Simulation summary

HSE06 run on AsBi6Ga6In2P (space group Imm2, no. 44) (remark: doubtful: it includes the strain energy of another functional's geometry) finished: energy of mixing from InGa3AsBi3 and InGa3PBi3 in the Amm2 structure = 0.383 meV/atom